## HgAg2SiOTe2Se (Cm, No. 8)
HSE06 results
mixing energy relative to Ag2HgSiOTe3 and Ag2HgSiOSe3 in the Cm structure: -1.061 meV per atom